Computed values

Crystal & Case & Theory & Remark & ALD process window, max. temperature (50–400 °C scanned) [°C] \\
\hline
thermal ALD of RhAl on Al/Rh-terminated RhAl(110) from [RhCl(CO)2]2, then Al(CH3CH(CH2)CH3)3 & doses: 10 Pa for 2 s then 100 Pa for 10 s, with 5 s purges & a mean-field microkinetic model on r2SCAN+rVV10//rev-vdW-DF2 (worse than guessing on published processes) & this model missed its lab check; the window may not be saturated; growth from the precursor alone may be false; the model has no sink for the precursor's carbon, so any that stays limits growth; no sign that the precursor is stable; near this end, the cycles swing, perhaps falsely, and their mean is taken & 175 \\